Calculated properties

compound  symmetry  case  theory  remark  result
BaMgAu  P-62m  +3% uniaxial strain along [11-20], other dimensions held  SevenNet-0 (machine-learned potential)  doubtful: it relaxed to a cell whose proportions differ from the given one's by over 8%  energy relative to the unstrained cell 2.236 meV/atom; uniaxial stress, positive in tension 0.603 GPa
Al$_5$W  R32  biaxial ε$_∥$ = -1%, (10$\bar{1}$0) plane  EAM (force field)  -  energy relative to the unstrained cell 1.373 meV/atom; mean in-plane stress, positive in tension -1.278 GPa
monoclinic ScOF  P21/c  -1% biaxial strain in the (001) plane  PET-OMat-S+D3(BJ) (machine-learned potential)  -  energy relative to the unstrained cell 2.166 meV/atom; mean in-plane stress, positive in tension -3.038 GPa
B-tantalum pentoxide  -  uniaxial [100] strain of -1.5%  PBEsol  -  energy relative to the unstrained cell 2.301 meV/atom; uniaxial stress, positive in tension -3.872 GPa
scheelite strontium tungstate  -  uniaxial [110] strain of -1.5%  PBEsol  -  energy relative to the unstrained cell 1.124 meV/atom; uniaxial stress, positive in tension -1.483 GPa
hexagonal zinc sulfide  -  biaxial ε$_∥$ = -3%, (11$\bar{2}$0) plane  Stillinger-Weber (force field)  -  energy relative to the unstrained cell 13.46 meV/atom; mean in-plane stress, positive in tension -4.115 GPa
FeLiNbSn  F$\bar{4}$3m  biaxially strained by +1% in the (001) plane, cell otherwise fixed  PBEsol  -  energy relative to the unstrained cell 2.850 meV/atom; mean in-plane stress, positive in tension 3.453 GPa
RuO4  C2/c  +2% biaxial strain in the (001) plane, other dimensions held  r²SCAN+D3(BJ)  -  energy relative to the unstrained cell 0.657 meV/atom; mean in-plane stress, positive in tension 0.684 GPa
GaIn$_9$Pb$_2$  P4/mmm  biaxial ε$_∥$ = +0.5%, (010) plane  PET-OMat-S (machine-learned potential)  -  energy relative to the unstrained cell -0.054 meV/atom; mean in-plane stress, positive in tension -0.050 GPa
C$_7$Si$_5$Ti$_2$  R3m  biaxially strained by -2.25% in the (0001) plane, cell otherwise fixed  MACE-MPA-0 (machine-learned potential)  -  energy relative to the unstrained cell 18.27 meV/atom; mean in-plane stress, positive in tension -11.95 GPa
diiron silicide  P$\bar{3}$m1  uniaxial [0001] strain of +1.6%  PBEsol  -  energy relative to the unstrained cell 3.181 meV/atom; uniaxial stress, positive in tension 5.971 GPa
Al$_4$Ba$_2$Ga$_3$Ge  P$\bar{4}$m2  biaxial ε$_∥$ = +4.5%, (001) plane  r²SCAN  doubtful  energy relative to the unstrained cell 28.53 meV/atom
NiPdSn$_2$  P4mm  biaxial ε$_∥$ = +1.5%, (001) plane  PET-OMat-S (machine-learned potential)  -  energy relative to the unstrained cell 3.579 meV/atom; mean in-plane stress, positive in tension 2.065 GPa
3R-silver gallium oxide  -  ε = +1.6% along [0001], all other strain components zero  WC  -  energy relative to the unstrained cell 3.972 meV/atom; uniaxial stress, positive in tension 6.486 GPa
Cu$_4$NbPt  F$\bar{4}$3m  biaxial ε$_∥$ = +1.2%, (001) plane  PET-MAD-S 1.6 (machine-learned potential)  -  energy relative to the unstrained cell 3.462 meV/atom; mean in-plane stress, positive in tension 3.586 GPa
diyttrium carbide electride  -  shear strain of +5.4% between the [0001] and [11$\bar{2}$0] directions  MACE-MPA-0 (machine-learned potential)  -  energy relative to the unstrained cell 1.747 meV/atom; shear stress 0.518 GPa